Simulation summary

According to r2SCAN on HSE06 geometries, the Mg–F complex (Mg_Ga–Fᵢ) in wurtzite gallium mononitride (P6₃mc) (charge -1, spin 1/2, about Cs symmetry, nucleus: Ga with 4 N at 1.94 to 1.95 Å, 4.15 Å from the atom with the most spin, mean of 2 alike) (remark: the isotropic part lacks core polarization; in a test radical the isotropic part was over 25% off the all-electron value) has an isotropic ⁶⁹Ga hyperfine coupling a of -4.21 MHz and an axial ⁶⁹Ga hyperfine coupling b (A∥ = a + 2b) of 1.82 MHz. According to PBEsol on HSE06 geometries, Zn on Ga's site next to Zr on Ga's site in beta-Ga2O3 (C2/m) (charge +1, spin 1/2, on the Ga site with 4 O at a mean 1.84 Å and the Ga site with 6 O at a mean 2.00 Å, about C1 symmetry, nucleus: Ga with 4 O at 1.81 to 1.90 Å, 1.9 Å from the atom with the most spin) (remark: the isotropic part lacks core polarization) has an isotropic ⁶⁹Ga hyperfine coupling a of -49.6 MHz and an axial ⁶⁹Ga hyperfine coupling b (A∥ = a + 2b) of -1.13 MHz.